We ran PBEsol+SOC on tetragonal CsGdTe4 [P4/nbm] (remark: doubtful) and found that its maximum atom-resolved spin moment is 6.711 μ_B and its maximum absolute local orbital moment is 0.123 μ_B. When tetragonal KAg2PSe4 [I-42m] is calculated with PET-OMat-S+D3(BJ) (machine-learned potential), the volume per atom is 25.1 Å³/atom. We ran DFT (r2SCAN) on the (11-20) surface plane of rhombohedral Zr2InN [R-3m] (thickness t = 9.8 Å) and found that its E_surf is 1.64 J m-2. We ran DFT (r2SCAN) on a neutral Li interstitial in Ga5BAs6 [Cm] (72-atom cell) and found that its largest host-atom relaxation distance is 0.142 angstrom. When a strontium-for-rhodium substitution (Sr_Rh) in hexagonal WRh3 [P63/mmc] (dopant: Sr, 8.33%) is calculated with DFT (PBEsol), the density of electronic states g(E) within roughly 0.4 eV on either side of the Fermi level is 0.777 states/eV per atom. When the (0001) surface plane of rhombohedral Co3Sn4 [R-3m] (thickness t = 8.8 Å) is calculated with optPBE-vdW, the density of electronic states g(E) within roughly 0.2 eV on either side of the Fermi level is 0.760 states/eV per atom. When a germanium-for-aluminum substitution (Ge_Al) in tetragonal CdAl2Te4 [P-42m] (on 1 of 8 sublattice sites) is calculated with hybrid DFT (HSE06) (remark: doubtful), the calculated largest energy gap near the Fermi level is 0.759 eV and the net μ_spin per cell is 1 μ_B. When a sheet of Hf2ZrTiSe8 [C2/m] (1 layer) is calculated with DFT-LDA, the VBM depth below vacuum is 5.61 eV. When the (100) surface plane of tetragonal Mg2HfGa5 [I4/mmm] (thickness t = 10.0 Å) is calculated with DFT (PBEsol), the density of electronic states g(E) within roughly 0.2 eV on either side of the Fermi level is 0.442 states/eV per atom. We ran DFT (r2SCAN) on tetragonal BaVNiAs2 [I-4m2] and found that its a-axis lattice constant is 4.016 angstrom, its unit-cell parameter c is 13.17 angstrom, its density is 6.202 g/cc, its average nearest-neighbor distance ⟨dNN⟩ is 2.624 angstrom and its average bond length from As to its 4 closest atoms is 2.420 angstrom. When orthorhombic Pd11PtAl4 [Amm2] is calculated with PET-OMat-S (machine-learned potential), the B0 is 162 GPa. When a neutral vacancy on the tantalum sublattice (V_Ta) in orthorhombic Fr2TlTaO4 [Imm2] (supercell size: 32 atoms) is calculated with hybrid DFT (HSE06), the calculated largest energy gap near the Fermi level is 2.503 eV, the calculated ε(lowest unoccupied) − ε(highest occupied) is 2.503 eV, the net μ_spin per cell is 5 μ_B and the maximum atom-resolved spin moment is 1.486 μ_B.